Simulation summary

Within PBEsol, In2Bi3Sb (P-6m2) (-4.5% uniaxial strain along [0001]) (remark: doubtful: the k-mesh, or the interpolation on it, may be too coarse) is found to have a V/N of 28.1 Å^3/atom.
zinc cadmium selenide (ZnCdSe₄) (P2₁/c) was studied in SevenNet-l3i5 (machine-learned potential), where its bulk elastic modulus equals 53 GPa.